Computed values

We ran RPBE//rev-vdW-DF2 on the reaction Ir(acac)(CO)2* → Ir(CH3C(O)CC(CH3)O)(CO)2* + H* on Ir(211) precovered with 7.7 CO per nm² (1.82 nm² cell, acac: acetylacetonate) (remark: an adsorbed state may be short-lived; it may split as it lands; the barrier may be far too high, as the path may not begin at the reactant's lowest pose; the reactant is unbound in this method, so this means little) and found that its activation barrier from the adsorbed reactant is 0.67 eV.

When breakdown of CHCHCCHCHCHC already adsorbed on rhodium (100) into CCHCHCHC* and C2H2* is calculated with RPBE//rev-vdW-DF2, the activation barrier from the adsorbed reactant is 1.14 eV.

When MoO2I2* → MoOI2* + O* on Mo(321) precovered with 5.4 I/nm² (supercell area of 1.11 nm²) is calculated with r²SCAN+rVV10//rev-vdW-DF2 (remark: the same calculation in rev-vdW-DF2 missed its lab check on clean surfaces' barriers; the layer rearranges into a higher form than its reference, and a lower one may exist; the barrier may be far too high, as the path may not begin at the reactant's lowest pose), the activation barrier from the adsorbed reactant is 0.83 eV.

We ran optB88-vdW//rev-vdW-DF2 on the reaction Si2H6* → SiH3SiH2* + H* on Si-terminated CoSi2(111) precovered with 3.4 acac per nm² (1.49 nm² cell, acac: acetylacetonate) (remark: the same calculation in rev-vdW-DF2 missed its lab check on clean surfaces' barriers; the layer has a lower arrangement that the search missed; the surface itself rearranges; the layer rearranges into a higher form than its reference, and a lower one may exist) and found that its activation barrier from the adsorbed reactant is 1.58 eV and its energy of the transition state relative to the gas-phase reactant is 1.20 eV.

We ran rev-vdW-DF2 on the reaction Ru(CH2CHCHCH2)(PhEt)* → Ru(CH2CHCHCH)(PhEt)* + H* on Ru(0001) (PhEt: ethylbenzene) (remark: this method missed its lab check; a bond is so stretched that an adsorbate may be little more than its pieces) and found that its activation barrier from the adsorbed reactant is 0.45 eV.

When CH3CNCH3* dissociation to CH3CNCH2* and H* on NiSi(010) with mixed Ni/Si termination (indexed with b < a < c) is calculated with optB88-vdW//rev-vdW-DF2 (remark: the same calculation in rev-vdW-DF2 missed its lab check), the activation barrier from the adsorbed reactant is 0.93 eV.

We ran RPBE//rev-vdW-DF2 on the reaction MoH2Cp2* → MoHCp2* + H* on Si-terminated tetragonal MoSi2(112) precovered with 4.8 I per nm² (supercell area of 1.65 nm²) (remark: the surface itself rearranges; the layer rearranges into a higher form than its reference, and a lower one may exist; the reactant is unbound in this method, so this means little) and found that its activation barrier from the adsorbed reactant is 0.79 eV.

We ran optB88-vdW//rev-vdW-DF2 on the reaction Ru(EtCp)2* → Ru(EtCp)* + (EtCp)* on Al-terminated RuAl(100) precovered with 13.6 H per nm² (supercell area of 1.61 nm²) (remark: the same calculation in rev-vdW-DF2 missed its lab check on clean surfaces' barriers; DFT didn't follow the whole path) and found that its activation barrier from the adsorbed reactant is 1.31 eV.